Computed values

[DFT-HSE06] GaAlAs2 (P3m1, trigonal), at 8 GPa: calculated Eg^dir = 2.050 eV
[SCAN] rock salt barium monoselenide (Fm-3m, cubic): calculated Eg^dir = 2.554 eV; vs experimental value: smallest direct gap = 3.66 eV (NaCl type, single crystal, 2 K, direct gap at X point)
[GW (G0W0@PBE)] wurtzite carborundum, +4.5% isotropic strain within the (10-10) plane: calculated Eg^dir = 4.760 eV; vs experimental value: unstrained SiC (3C, F-43m): smallest direct gap = 6.0 eV (298 K)
[optB86b-vdW] In2AlN3 (I-4m2, tetragonal): calculated Eg^dir = 0.467 eV